Crystal & System & Functional & Wiberg index of the scissile B–O bond to the leaving group & IAO charge on the central B atom [e] & q$_{IAO}$(leaving O) [e] \\
\hline
first intermediate in the aqueous cleavage of the B-O bond of B(OH)F-OSi(OH)3 (a cluster model of borosilicate glass) by HF with HCl & 3 further explicit waters, etchant at 1 mol/L, its parts already together, associative path; at this point: adduct & ωB97M-V/SMD//B3LYP-D4 & 0.79 & 1.02 & -0.91 \\
second transition state in the aqueous cleavage of the B-O bond of BF2-OSi(OH)3 (a cluster model of borosilicate glass) by OH⁻ with N(CH3)4⁺ & 3 further explicit waters, etchant at 1 mol/L, its parts already together, associative path; at this point: 3 H transfers & ωB97M-V/SMD//B3LYP-D4 & 0.55 & 0.95 & -0.85 \\